DFT results

Ti3Sn (space group Pm-3m) was studied in PET-OMAD-S (machine-learned potential), where its E_form equals -0.32 eV per atom.

Within PET-OMAD-S (machine-learned potential), HfNb3Al2C2 (space group P3m1) is found to have an E_form of -0.61 eV per atom.

molybdomenite (lead selenite) was studied in LDA (remark: doubtful: it includes the strain energy of another functional's geometry), where its E_form equals -1.23 eV per atom. Experimentally, it has a formation enthalpy of -1.114 eV/atom (monoclinic, 298 K).

Within PET-OMat-S (machine-learned potential), Ni6PGa2 (space group P-62m) is found to have an E_form of -0.41 eV per atom.